Simulation summary

compound & space group & case & functional & calculated energy gap [eV] \\
\hline
Ba2CaSeO6 & Fm-3m, No. 225 & - & HSE06 & 4.44 \\
Cu2ZnSnS2Te2 & Fmm2, No. 42 & at p = 2 GPa & PBEsol & 0.00 \\